DFT results

Compound	System	Theory	Remark	Isotropic ¹⁷O hyperfine coupling [MHz]	Principal ¹⁷O hyperfine value (smallest in size) [MHz]	Principal ¹⁷O hyperfine value (middle in size) [MHz]	Principal ¹⁷O hyperfine value (largest in size) [MHz]
non-crystalline Ga-Zn oxide of metal composition Ga:Zn = 1:2	O atom (neighbours Zn at 1.97 Å (which has 4 O), Zn at 1.98 Å (4 O), Zn at 2.02 Å (3 O), Zn at 2.05 Å (4 O); 3.86 Å from the defect) at an O vacancy holding one H (charge 0; as H on metal; the missing O was bonded to 1 Ga and 3 Zn; nearest metals Zn at 1.7 Å, Zn at 2.0 Å, Zn at 2.1 Å, Ga at 2.2 Å and Zn at 3.3 Å)	HSE06 on r2SCAN geometries	not checked against measurements; a learned potential made the glass; this form is never the stable one in HSE06	-31.8	-25.1	-25.3	-45.1
non-crystalline In-Zn oxide of metal composition In:Zn = 1:5	O atom (neighbours Zn at 1.98 Å (which has 2 O), Zn at 2.04 Å (4 O), Zn at 2.16 Å (4 O), In at 2.22 Å (5 O), Zn at 2.28 Å (4 O); 3.1 Å from the defect) at an O vacancy holding one H (charge 0; as H on metal; the missing O was bonded to 1 In and 3 Zn; nearest metals Zn at 1.7 Å, Zn at 2.0 Å, Zn at 2.2 Å, In at 2.7 Å and Zn at 3.2 Å)	HSE06 on r2SCAN geometries	not checked against measurements; a learned potential made the glass	-56.2	-44.9	-45.1	-78.6
non-crystalline In-Zn oxide of metal composition In:Zn = 5:1	O atom (neighbours Zn at 1.85 Å (which has 3 O), Zn at 1.98 Å (4 O), In at 2.08 Å (4 O); 2.38 Å from the defect) with the most spin in its sphere at interstitial H (charge 0; as H on metal; nearest metals Zn at 1.8 Å, In at 2.2 Å, In at 2.8 Å, In at 3.0 Å and Zn at 3.1 Å)	LAK on r2SCAN geometries	a learned potential made the glass; the structure isn't a minimum in HSE06; this form is never the stable one in HSE06	-41.0	7.0	8.0	-136
amorphous In-Ga-Zn oxide (In:Ga:Zn = 1:4:1)	O atom (neighbours Ga at 1.90 Å (which has 4 O), Ga at 1.91 Å (3 O), In at 2.08 Å (4 O); 2.65 Å from the defect) at an O vacancy holding one H (charge 0; as H on metal; the missing O was bonded to 3 Ga; nearest metals Ga at 1.8 Å, Ga at 2.1 Å, Ga at 2.3 Å, Zn at 2.8 Å and Ga at 3.1 Å)	LAK on r2SCAN geometries	not checked against measurements; a learned potential made the glass; this form is never the stable one in HSE06	-62.6	-54.4	-54.6	-79.0
non-crystalline In-Ga oxide of metal composition In:Ga = 2:1	O atom (neighbours Ga at 1.97 Å (which has 5 O), Ga at 1.99 Å (4 O), In at 2.20 Å (5 O), In at 2.48 Å (5 O), In at 2.55 Å (6 O); 2.31 Å from the defect) at an O vacancy with one H 2.7 Å away (charge 0; as H on metal; the missing O was bonded to 2 In and 2 Ga; the metals nearest to the vacant site are In at 1.9 Å, Ga at 2.1 Å, In at 2.2 Å, Ga at 2.5 Å and Ga at 3.6 Å)	HSE06 on r2SCAN geometries	not checked against measurements; a learned potential made the glass; this form is never the stable one in HSE06	-51.7	-34.4	-35.2	-85.6
a-In–Ga–Zn–O with cation ratio In:Ga:Zn = 2:1:1	O atom (neighbours In at 2.16 Å (which has 6 O), In at 2.20 Å (4 O), In at 2.30 Å (6 O), In at 2.32 Å (6 O); 3.62 Å from the defect) at an O vacancy holding one H (charge 0; as H on metal; the missing O was bonded to 3 In and 1 Zn; nearest metals In at 2.0 Å, In at 2.1 Å, In at 2.4 Å, Zn at 2.5 Å and Zn at 3.5 Å)	HSE06 on r2SCAN geometries	not checked against measurements; a learned potential made the glass; it may ionize in a larger cell; this form is never the stable one in HSE06	-74.1	-63.2	-64.0	-95.1
amorphous Ga-Zn oxide (Ga:Zn = 2:1)	O atom (neighbours Ga at 1.88 Å (which has 3 O), Ga at 1.90 Å (5 O), Zn at 2.04 Å (5 O); 3.01 Å from the defect) at an O vacancy (charge +1; the missing O was bonded to 2 Ga and 1 Zn; nearest metals Ga at 1.9 Å, Zn at 2.2 Å, Ga at 2.7 Å, Ga at 3.1 Å and Ga at 3.3 Å)	HSE06 on r2SCAN geometries	not checked against measurements; a learned potential made the glass; this form is never the stable one in HSE06	-47.9	-35.9	-36.4	-71.6